1. clean (110) facet of Mo, Mo(CO)6 adsorbed on a full inhibitor layer of ethanethiol (bound by EtSH → C2H5S* + ½ H2; 5.9 per nm²), 1.54 nm² of surface per supercell: r2SCAN+rVV10 shortest distance from the molecule's O to an inhibitor's H 2.58 Å, height of the precursor's Mo above the undisturbed layer's top heavy atom 3.6 Å, net Bader charge of the adsorbed molecule -0.18 e